crystal; symmetry; system; theory; remark; result
zinc-blende InSb; -; +2% biaxial strain in the (111) plane; DFT-PBEsol; -; "E_strained − E_unstrained 6.527 meV/atom; mean in-plane stress (negative in compression) 1.648 GPa"
ordered Sc₀.₈In₀.₂N; R3̄m, no. 166; +1.5% biaxial strain in the (0001) plane, other dimensions held; DFT-PBEsol; doubtful; E_strained − E_unstrained 7.860 meV/atom